B2GP-PLYP-D3(BJ)//ωB97X-D3(BJ) gives the gas-phase ion-pair formation e⁻ + WCp(CO)2(NO) → WCp(CO)(NO)⁻ + CO⁺ + e⁻ (remark: not checked against measurements; spin-contaminated) a thermochemical threshold energy at 0 K of 15.47 eV.
HSE06 ΔSCF on r²SCAN geometries predicts that an In atom (with a share of the trapped electrons; neighbours O at 2.07, 2.17 and 2.19 Å; nearest metal Ga at 2.66 Å; 1.62 Å from the defect) at an O vacancy (charge 0; the missing O was bonded to 1 In, 1 Ga and 1 Zn; nearest metals In at 1.6 Å, Ga at 1.7 Å, Zn at 2.2 Å, Zn at 3.0 Å and Ga at 3.6 Å) in non-crystalline InGaZnO4 (remark: not checked against measurements; a learned potential made the glass) has a core-level In 3d binding-energy shift (relative to its element's mean in the defect-free film) of 0.15 eV.